Computed values

According to r²SCAN ΔSCF on r²SCAN+rVV10 geometries, a Cl atom (bonded to Al, and to Ru of the surface) of intact adsorbed AlMe2Cl on uncovered (0001) face of ruthenium (adsorbed at an areal density of 0.99/nm²) (remark: not checked against measurements; at best metastable, as a reacted form is lower) has a core-level Cl 2p3/2 binding-energy shift (relative to Cl bonded to Al in gaseous AlMe2Cl, after adding the adsorbate-free surface's work function) of -1.32 eV, an initial-state part of the Cl 2p3/2 shift (relative to Cl bonded to Al in gaseous AlMe2Cl, after adding the adsorbate-free surface's work function) of 1.63 eV and a final-state (screening) part of the Cl 2p3/2 shift (relative to Cl bonded to Al in gaseous AlMe2Cl, after adding the adsorbate-free surface's work function) of -2.95 eV.